{"compound": "amorphous InGaZnO4 cooled from the melt at 270 K/ps", "system": "O atom (bonded to 2 In and 1 Ga; 1.85 Å from the defect) at an O vacancy holding two H (charge +2; as one H on metal and a hydroxyl; the missing O was bonded to 2 Ga and 1 Zn; nearest metals Ga at 1.8 Å, Zn at 1.9 Å, Ga at 2.4 Å, In at 2.8 Å and Zn at 3.6 Å)", "method": "HSE06 on r2SCAN geometries", "remark": "such values missed their lab check; a learned potential made the glass; includes a lasting rearrangement of the glass; the sign means little, as η is near 1", "electric quadrupole coupling constant C_Q of the O-17 nucleus [MHz]": 2.61}